DFT results

- (11-20)-oriented Al3GaPSb3 surface in R3m, t_film = 4.2 Å: DFT (r2SCAN) CBM depth below vacuum 3.67 eV
- (100)-oriented Cl2H2MnO surface in Pnma, t_film = 8.9 Å: DFT (r2SCAN) CBM depth below vacuum 3.03 eV
- (11-20)-oriented Ba4GeSi surface in R-3m, t_film = 5.5 Å: DFT (r2SCAN) CBM depth below vacuum 1.98 eV
- In2S2SeSi in P-1, two-dimensional (2D) nanosheet, layer number N = 1: rVV10 CBM depth below vacuum 3.04 eV